First-principles data

Q: What does hybrid DFT (HSE06) give for ordered Al0.6Ga0.4As in R3m?
A: The computed smallest direct gap is 1.898 eV.

Q: What does DFT (LDA) give for Cd6SeTe5 in P-4m2?
A: The computed smallest direct gap is 0.407 eV.

Task: estimate the DFT (PBEsol) result for Ta3B2S in P6_3/mmc.
Answer: compression modulus 224 GPa

Task: estimate the PET-OMat-S (machine-learned potential) result for Nb2TiSiC4 in P3m1.
Answer: minimum optical phonon frequency ω_min at the Γ point (imaginary modes negative) 77.86 cm^-1

Task: estimate the PET-MAD-S 1.6 (machine-learned potential) result for MgTi2Ta in Cmmm (remark: doubtful: it relaxed to a cell whose proportions differ from the given one's by over 8%).
Answer: heat of formation 0.1 eV per atom

Q: What does DFT (r2SCAN) give for Sc2TiN3 in P-3m1 (on the lattice of Sc2HfN3)?
A: The mean NN distance is 2.235 Å and the average distance from the Ti site to its 6 nearest neighbors is 2.202 Å.

Q: What does PBEsol+SOC give for WRh2 in Immm (on the lattice of WCo2)?
A: The DOS within ~0.2 eV of EF is 0.782 states/eV per atom.

Task: estimate the DFT (PBEsol) result for Hf2AgIn in P4/mmm.
Answer: minimum optical phonon frequency ω_min at the Γ point (imaginary modes negative) 82.13 cm^-1, basal-plane ρe-ph at 300 K 20.37 micro-ohm cm, c-axis ρe-ph at 300 K 34.35 micro-ohm cm, electron-phonon coupling strength λ 0.425 and electron mean free path at 300 K 6.246 nm

Task: estimate the DFT (r2SCAN) result for HfVZnGa in F222.
Answer: cell parameter a 5.633 Å, lattice parameter b 5.638 Å, lattice parameter c 7.905 Å, theoretical density 9.645 g/cm3, mean NN distance 2.806 Å and avg. distance from V to its 12 NNs 2.810 Å

Task: estimate the r²SCAN+D3(BJ) result for KBrF2 in P63/mmc.
Answer: heat of formation -2.0 eV per atom

Task: estimate the DFT (PBEsol) result for LaLuO3 in P-6m2.
Answer: highest Gamma-point phonon wavenumber of the calculated cell 624.0 cm^-1

Q: What does DFT (PBEsol) give for SnPbCl4 in P-1?
A: The average volume per atom is 28 Å³ per atom.

Task: estimate the MACE-MPA-0 (machine-learned potential) result for LaTi2CoPd in I4mm.
Answer: VRH shear modulus G 22.06 GPa, Hill-averaged Young's modulus 61.17 GPa, stiffness matrix element C11 130.3 GPa, stiffness matrix element C12 70.14 GPa, stiffness matrix element C13 80.66 GPa and stiffness matrix element C33 94.22 GPa

Task: estimate the DFT (LDA) result for Ga3ScO6 in R-3.
Answer: heat of formation -2.5 eV per atom

Task: estimate the DFT (LDA) result for CsK2AsO4 in I-42m.
Answer: stiffness matrix element C33 47.10 GPa, stiffness matrix element C44 8.79 GPa, Poisson's ratio (Hill) 0.382, longitudinal sound speed in the polycrystalline material 3.855 km/s, polycrystalline shear wave velocity 1.685 km/s and θD from elastic constants 213.1 K

Task: estimate the DFT (PBEsol) result for AgAuSn8 in C222.
Answer: average volume per atom 25 Å³ per atom

Q: What does DFT (PBEsol) give for Al3N2As in Cm?
A: The computed electronic band gap is 0.0 eV.

Q: What does r²SCAN+rVV10+SOC give for VWSe2Te2 in P3m1?
A: The DOS within ~0.2 eV of EF is 0.136 states/eV per atom, the highest spin magnetic moment among all atomic sites is 1.140 Bohr magnetons and the maximum absolute site-resolved orbital moment m_orb is 0.012 Bohr magnetons.

Q: What does B3LYP give for TaNb3As4 in C2?
A: The average volume per atom is 18 Å³ per atom.

Q: What does DFT (r2SCAN) give for Y2SnC in R-3m?
A: The heat of formation is -0.7 eV per atom.

Q: What does MACE-MPA-0 (machine-learned potential) give for MgAgInGa in Cm?
A: The stiffness matrix element C44 is 13.80 GPa, the Poisson's ratio (Hill) is 0.391, the longitudinal sound speed in the polycrystalline material is 3.158 km/s, the polycrystalline shear wave velocity is 1.337 km/s and the θD from elastic constants is 161.1 K.

Q: What does DFT (LDA) give for ScInN2 in R3m?
A: The hole effective mass (harmonic mean over directions) is 0.925 m_0.

Q: What does DFT (r2SCAN) give for CdMg2STe2 in C222?
A: The average volume per atom is 27 Å³ per atom.

Task: estimate the DFT (PBEsol) result for ordered In0.75Al0.25As in R3m (+2.4% [11-20] uniaxial strain, lateral dimensions fixed).
Answer: strain energy per atom 4.712 meV/atom and σ (uniaxial, tension positive) 2.322 GPa